Computed values

PBEsol predicts that HgCu2SiSSe3(010) surface (Cm) (film thickness 12.0 Å) has a VBM depth below vacuum of 5.41 eV. LDA gives the (010) surface plane of Sr4Cu2Al3 intermetallic (C2/m) (film thickness 4.0 Å) a surface energy per unit area of 0.97 J/m². PET-OMAD-S (machine-learned potential) predicts that ScZrZn2 intermetallic (Cmcm) has a lowest zone-center optical phonon frequency (negative if imaginary) of 61.70 cm⁻¹. EV93 gives Br substituting for S (site 10 of 10) in Ta2W3S10 (tantalum tungsten sulfide) (P1) (1/20 substitution) a near-Fermi-level density of states (DOS, window half-width ≈ 0.4 eV) of 0.287 states/eV per atom. PBEsol predicts that N substituting for O in MgLa2NbO6 (magnesium lanthanum niobium oxide) (R-3) (1/18 substitution) has a substitutional energy of 2.13 eV. PBEsol gives the (10-10) surface plane of YPt2Sn intermetallic (P63/mmc) (film thickness 7.8 Å) an electron work function of 3.88 eV. r2SCAN predicts that magnesium telluride(100) surface (P42/mnm) (film thickness 3.9 Å) has an E_vac − E_CBM of 2.58 eV. PBEsol gives the (110) surface plane of Hf2Nb2Zn intermetallic (I4/mmm) (film thickness 4.7 Å) a near-Fermi-level density of states (DOS, window half-width ≈ 0.2 eV) of 1.055 states/eV per atom. v2-sregTM predicts that MoTa3As4P4 (Cm) has a near-Fermi-level density of states (DOS, window half-width ≈ 0.4 eV) of 0.298 states/eV per atom. PBEsol gives Zn substituting for Li (next to 1 As, 3 Li and 2 Sb) in Cs2Li4AsSb (Pmm2) (1 in 16) (remark: doubtful) a substitutional energy of 1.18 eV. r2SCAN gives a neutral V interstitial in PbVAsO6 (P312) (27-atom cell, from the pure elements) (remark: doubtful: the run may have ended in a false, metastable or unconverged electronic or spin state) an E_form of -3.11 eV. HSE06 predicts that iron(II) diphosphate(010) surface (C2/m) (film thickness 11.9 Å) (remark: doubtful: the cells may differ in a second way, such as a distortion that only some of them made, so their differences needn't come from the stated change) has an E_vac − E_CBM of 2.14 eV.